DFT results

reaction Ru(CH2CHCHCH2)(PhEt)* + O* → Ru(CH2CHCHCH)(PhEt)* + OH* on Ru(0001) precovered with 5.0 O per nm², 1.59 nm² cell, PhEt: ethylbenzene | harmonic transition-state theory on RPBE//rev-vdW-DF2 (remark: a pose with a barely broken bond is lower; an adsorbed state may be short-lived; may be too fast, as any rise to the separated fragments isn't counted) | common logarithm of the rate constant of the forward reaction in s⁻¹ per site, at 200 °C and unit coverages 0.1 | common logarithm of the rate constant of the forward reaction in s⁻¹ per site, at 300 °C and unit coverages 2.4 | common logarithm of the rate constant of the forward reaction in s⁻¹ per site, at 400 °C and unit coverages 4.1
surface reaction Rh(CF3C(O)CC(CF3)O)(CO)2* = Rh(CO)2* + CF3C(O)CC(CF3)O* at Rh(100) | harmonic transition-state theory on r²SCAN+rVV10//rev-vdW-DF2 (remark: the same calculation in rev-vdW-DF2 missed its lab check on barriers; only an estimate, as no saddle converged) | lg(k_fwd/s⁻¹) at 200 °C 7.7 | lg(k_fwd/s⁻¹) at 300 °C 8.6 | lg(k_fwd/s⁻¹) at 400 °C 9.2 | log10 of the site-normalized backward rate constant in s⁻¹ at unit coverages, 300 °C 4.1
decomposition of surface-bound IrCl₃ to surface-bound IrCl₂ and Cl on Ir(111) with 7.8 coadsorbed Si atoms per nm², 1.03 nm² cell | harmonic transition-state theory on optB88-vdW//rev-vdW-DF2 (remark: the same calculation in rev-vdW-DF2 missed its lab check on clean surfaces' barriers; the surface itself rearranges; a pose with a barely broken bond is lower; an adsorbed state may be short-lived; it may split as it lands; may be too fast, as any rise to the separated fragments isn't counted) | lg(k_fwd/s⁻¹) at 200 °C 11.6 | lg(k_fwd/s⁻¹) at 300 °C 11.8 | lg(k_fwd/s⁻¹) at 400 °C 12.0
Al(C2H5)3(ads) → Al(C2H5)2(ads) + C2H5(ads) on Al/Cu-terminated θ CuAl2(101) | harmonic transition-state theory on rev-vdW-DF2 (remark: this method missed its lab check on barriers; it probably has a faster way to split; no saddle, as the path falls straight to the products) | lg(k_fwd/s⁻¹) at 200 °C 11.2 | lg(k_fwd/s⁻¹) at 300 °C 11.3 | lg(k_fwd/s⁻¹) at 400 °C 11.4 | log10 of the site-normalized backward rate constant in s⁻¹ at unit coverages, 300 °C 7.7 | log10 of the reactive sticking coefficient at 300 °C 0.0
reaction MoO2(acac)2* → MoO2(CH3C(O)CHC(CH2)O)(acac)* + H* on Mo(321) precovered with 5.4 Al per nm², 1.67 nm² cell, acac: acetylacetonate | harmonic transition-state theory on RPBE//rev-vdW-DF2 (remark: may be too fast, as any rise to the separated fragments isn't counted) | lg(k_fwd/s⁻¹) at 200 °C 11.8 | lg(k_fwd/s⁻¹) at 300 °C 12.1 | lg(k_fwd/s⁻¹) at 400 °C 12.2 | log10 of the reactive sticking coefficient at 300 °C 0.0
dissociation of adsorbed CH3NH2 into CH3NH* and H* on Al-terminated NiAl(100) | harmonic transition-state theory on rev-vdW-DF2 (remark: this method missed its lab check on barriers) | lg(k_fwd/s⁻¹) at 200 °C 6.4 | lg(k_fwd/s⁻¹) at 300 °C 7.6 | lg(k_fwd/s⁻¹) at 400 °C 8.5 | log10 of the site-normalized backward rate constant in s⁻¹ at unit coverages, 300 °C -1.0 | log10 of the reactive sticking coefficient at 300 °C 0.0
reaction Hf(MeCp)2(NH3)* → Hf(MeCp)(NH3)* + (MeCp)* on Hf/N-terminated HfN(100) | harmonic transition-state theory on r²SCAN+rVV10//rev-vdW-DF2 (remark: the same calculation in rev-vdW-DF2 missed its lab check on barriers) | lg(k_fwd/s⁻¹) at 200 °C 5.9 | lg(k_fwd/s⁻¹) at 300 °C 7.4 | lg(k_fwd/s⁻¹) at 400 °C 8.5 | log10 of the site-normalized backward rate constant in s⁻¹ at unit coverages, 300 °C 0.3
reaction Si3H8* → SiH3SiHSiH3* + H* on Si-terminated CoSi2(111) precovered with 2.7 Me-amd per nm², 1.49 nm² cell, Me-amd: N,N'-dimethylacetamidinate | harmonic transition-state theory on optB88-vdW//rev-vdW-DF2 (remark: the same calculation in rev-vdW-DF2 missed its lab check on clean surfaces' barriers; the layer has a lower arrangement that the search missed; the surface itself rearranges; the layer rearranges into a higher form than its reference, and a lower one may exist) | lg(k_fwd/s⁻¹) at 200 °C 6.4 | lg(k_fwd/s⁻¹) at 300 °C 7.4 | lg(k_fwd/s⁻¹) at 400 °C 8.1 | common logarithm of the reaction probability per surface collision from the gas phase at 300 °C, layer blocking not included -3.7
AlI3* → AlI2* + I* on Al-terminated Al3Ta(110) with 17.2 Al/nm² preadsorbed, supercell area of 1.4 nm² | harmonic transition-state theory on optB88-vdW//rev-vdW-DF2 (remark: the same calculation in rev-vdW-DF2 missed its lab check on clean surfaces' barriers; may be too fast, as any rise to the separated fragments isn't counted) | lg(k_fwd/s⁻¹) at 200 °C 11.6 | lg(k_fwd/s⁻¹) at 300 °C 11.7 | lg(k_fwd/s⁻¹) at 400 °C 11.8 | log10 of the reactive sticking coefficient at 300 °C 0.0